Computed values

We ran ωB97M-V//ωB97X-D3(BJ) on gaseous CFI3 (name: fluorotriiodomethane) and found that its I(5p) character of the attached electron's orbital at the anion's equilibrium geometry is 64 %, its C(2s) character of the attached electron's orbital at the anion's equilibrium geometry is 24 %, its C(2p) character of the attached electron's orbital at the anion's equilibrium geometry is 6 % and its r_rms (added-electron orbital, anion at its optimized geometry) is 2.6 Å.
We ran ωB97M-V//ωB97X-D3(BJ) on gaseous ReI4 (name: rhenium tetraiodide) and found that its I(5p) character of the attached electron's orbital at the anion's equilibrium geometry is 50 %, its Re(5d) character of the attached electron's orbital at the anion's equilibrium geometry is 48 % and its r_rms (added-electron orbital, anion at its optimized geometry) is 2.3 Å.
We ran ωB97M-V//ωB97X-D3(BJ) on gaseous CBr2I2 (name: dibromodiiodomethane) and found that its I(5p) character of the attached electron's orbital at the anion's equilibrium geometry is 48 %, its C(2p) character of the attached electron's orbital at the anion's equilibrium geometry is 19 %, its C(2s) character of the attached electron's orbital at the anion's equilibrium geometry is 16 %, its Br(4p) character of the attached electron's orbital at the anion's equilibrium geometry is 12 % and its r_rms (added-electron orbital, anion at its optimized geometry) is 2.4 Å.
We ran ωB97M-V//ωB97X-D3(BJ) on gaseous CHBrI2 (name: bromodiiodomethane) and found that its I(5p) character of the attached electron's orbital at the anion's equilibrium geometry is 48 %, its C(2p) character of the attached electron's orbital at the anion's equilibrium geometry is 28 %, its C(2s) character of the attached electron's orbital at the anion's equilibrium geometry is 12 %, its Br(4p) character of the attached electron's orbital at the anion's equilibrium geometry is 8 % and its r_rms (added-electron orbital, anion at its optimized geometry) is 2.3 Å.
When gaseous ICN (name: cyanogen iodide) is calculated with ωB97M-V//ωB97X-D3(BJ), the I(5p) character of the attached electron's orbital at the anion's equilibrium geometry is 58 %, the C(2s) character of the attached electron's orbital at the anion's equilibrium geometry is 22 %, the C(2p) character of the attached electron's orbital at the anion's equilibrium geometry is 10 %, the fraction of the excess-electron orbital not spanned by the occupied free-atom shells at the anion equilibrium geometry is 6 % and the r_rms (added-electron orbital, anion at its optimized geometry) is 1.9 Å.
We ran ωB97M-V//ωB97X-D3(BJ) on gaseous CF2BrI (name: bromodifluoroiodomethane) and found that its I(5p) character of the attached electron's orbital at the anion's equilibrium geometry is 43 %, its C(2s) character of the attached electron's orbital at the anion's equilibrium geometry is 17 %, its C(2p) character of the attached electron's orbital at the anion's equilibrium geometry is 16 %, its Br(4p) character of the attached electron's orbital at the anion's equilibrium geometry is 12 %, its F(2p) character of the attached electron's orbital at the anion's equilibrium geometry is 6 % and its fraction of the excess-electron orbital not spanned by the occupied free-atom shells at the anion equilibrium geometry is 4 %.